Computed values

[HISS] CoLaSb₂ in P4/nmm, (100) slab, slab thickness = 6.5 Å: work function Φ = 4.14 eV
[PBEsol] AgPd in P6̄m2, (112̄0) slab, slab thickness = 4.2 Å: work function Φ = 4.61 eV
[PBEsol] MoHf₂Si₂ in P4/mbm, (100) slab, slab thickness = 13.2 Å: work function Φ = 4.17 eV
[LDA] HfCu₂P₂ in P3̄m1, (101̄1) slab, slab thickness = 8.6 Å: work function Φ = 5.46 eV
[HSE12] YGa3Al2 in P-3m1, (10-10) surface, 15.7 Å film: work function Φ = 4.13 eV
[HSE06] ordered Ta₀.₅Nb₀.₅Ge₂ in C2/m, (110) slab, slab thickness = 9.4 Å: work function Φ = 4.78 eV
[r2SCAN] In₂PdSc in C2/m, (110) slab, slab thickness = 6.7 Å: work function Φ = 4.06 eV
[N12] Sc2NbZn in P4/mmm, (110) surface, 8.7 Å film: work function Φ = 3.46 eV
[LDA] Ru₂TaMg in Fm3̄m, (110) slab, slab thickness = 8.8 Å: work function Φ = 4.71 eV
[HSE06] Sn₃IrCa in I4mm, (100) slab, slab thickness = 4.7 Å: work function Φ = 4.05 eV
[r2SCAN+SOC] InMgCa in P4/nmm, (100) slab, slab thickness = 13.4 Å: work function Φ = 3.26 eV
[HSE06] Ir2In3 in P-3m1, (0001) surface, 16.5 Å film: work function Φ = 4.26 eV
[PBEsol] Au2GeBi2 in P-1, (001) surface, 9.0 Å film (remark: doubtful): work function Φ = 4.04 eV
[AM05] TaPtCuZn in F-43m, (110) surface, 8.7 Å film: work function Φ = 4.36 eV
[MS2] VGaCGe, ultrathin sheet (remark: doubtful): work function Φ = 4.16 eV
[r2SCAN+SOC] Sc2TaNbGe2 in P-4m2, (001) surface, 7.4 Å film: work function Φ = 2.46 eV
[HSE06] NbHf₂C₃ in P3̄m1, (101̄0) slab, slab thickness = 5.6 Å: work function Φ = 3.56 eV
[PBEsol] MnCrVSi in F4̄3m, (110) slab, slab thickness = 8.0 Å (remark: doubtful): work function Φ = 4.72 eV
[r2SCAN] AlFeMn in P4/nmm, (100) slab, slab thickness = 4.2 Å: work function Φ = 3.77 eV
[HSE06] Cu₂AgPt in P4/mmm, (110) slab, slab thickness = 5.9 Å: work function Φ = 4.72 eV
[PBEsol] Hf4CoBi2 in I4/mcm, (101) surface, 11.5 Å film: work function Φ = 3.66 eV
[r2SCAN+D3(BJ)] Cu₂ScMg in Fm3̄m, (110) slab, slab thickness = 8.9 Å: work function Φ = 3.64 eV
[r2SCAN] Al₃Cu₄W in P4/mmm, (110) slab, slab thickness = 3.9 Å: work function Φ = 4.39 eV
[HSE06] In₃Se₄, neutral vacant Se site (6-fold site) in a sheet, simulation box of 28 atoms (remark: doubtful): work function Φ = 5.10 eV
[PBEsol] Pd₄Pt₅Ru in P4/mmm, (110) slab, slab thickness = 5.8 Å: work function Φ = 5.43 eV
[HSEsol] Ni₃Pt₂ in I4/mmm, (110) slab, slab thickness = 5.7 Å (remark: doubtful: the cells may be in different spin or electronic states, so their differences needn't come from the stated change): work function Φ = 5.05 eV
[LDA] heazlewoodite (trinickel disulphide), (0001) slab, slab thickness = 7.0 Å: work function Φ = 5.61 eV
[r2SCAN] FePd5, (010) film, about 11 Å thick: work function Φ = 4.86 eV
[LDA] GaNi₂Y₂ in Immm, (100) slab, slab thickness = 8.3 Å: work function Φ = 3.75 eV
[PBEsol] In₂Ti₆N in P3̄m1, (101̄0) slab, slab thickness = 10.2 Å: work function Φ = 4.20 eV
[r2SCAN] GaZn₂Rh in P6₃/mmc, (0001) slab, slab thickness = 7.9 Å: work function Φ = 4.27 eV
[HSE06] InCuPtMg in F4̄3m, (110) slab, slab thickness = 9.0 Å (remark: doubtful): work function Φ = 4.08 eV